A neutral Zr vacancy (VZr) in tetragonal Zr2NbSi2 (P4/mbm) (30 atoms per supercell, pure elements as reference) was studied in MACE-MPA-0 (machine-learned potential), where its E_f equals 4.0 eV.

The (11-20) surface of Hf2ZrVN4 (R3m) (4.7 Å film) was studied in HSE06, where its work function Φ equals 3.2 eV.

A (110) slab of tetragonal Zr5AgIn4 (P4/mmm) (8.8 Å thick film) was studied in r2SCAN+rVV10, where its surface energy γ equals 1.6 J/m².

Hf2Co3Ge (P63/mmc) was studied in MACE-MPA-0 (machine-learned potential), where its softest optical mode frequency at q = 0 (negative if unstable) equals 64.57 1/cm.